Calculated properties

When Cu2Zn3Ga3 in R32, no. 155 is calculated with PET-OMAD-S (machine-learned potential), the C44 is 38.24 GPa, the Poisson's ratio (Voigt–Reuss–Hill average) is 0.332, the longitudinal sound speed in the polycrystalline material is 4.189 km s⁻¹, the vt (polycrystal) is 2.103 km s⁻¹ and the Debye temperature derived from elastic moduli is 289.7 K.

When Hf3Pd2In3 in P-62m, no. 189 is calculated with PET-MAD-S 1.6 (machine-learned potential), the C44 is 78.99 GPa, the Poisson's ratio (Voigt–Reuss–Hill average) is 0.285, the longitudinal sound speed in the polycrystalline material is 4.091 km s⁻¹, the vt (polycrystal) is 2.245 km s⁻¹ and the Debye temperature derived from elastic moduli is 275.1 K.

When PdSn6 in P4/mmm is calculated with SevenNet-l3i5 (machine-learned potential) (remark: doubtful: it relaxed to a cell whose proportions differ from the given one's by over 8%), the C44 is 0.81 GPa and the Poisson's ratio (Voigt–Reuss–Hill average) is 0.460.

We ran MACE-MPA-0 (machine-learned potential) on calcium zirconium trioxide in P4/mbm, no. 127 and found that its C44 is 80.90 GPa, its Poisson's ratio (Voigt–Reuss–Hill average) is 0.269, its longitudinal sound speed in the polycrystalline material is 7.785 km s⁻¹, its vt (polycrystal) is 4.376 km s⁻¹ and its Debye temperature derived from elastic moduli is 606.1 K.